Simulation summary

Calculations on the (110) face of Zr4N (space group #64) (11.1 Å thin film) with LDA (remark: doubtful: it includes the strain energy of another functional's geometry) yield a surface energy of 2.52 J/m2.